Simulation summary

Cr4Sc2Si3C3 in #15 / r2SCAN / shortest Cr–C bond length: 1.96 Å / shortest Sc–C bond length: 2.25 Å / shortest Cr–Si bond length: 2.56 Å